Calculated properties

1. AgCuPdSn(1 0 0) (space group Pmn2_1), film thickness 4.5 Å: MS2 calculated band gap 0.00 eV
2. KAlF4, (100) film, about 7 Å thick (on the ordered crystal's own axes), with H for the outermost F: HSEsol calculated band gap 6.96 eV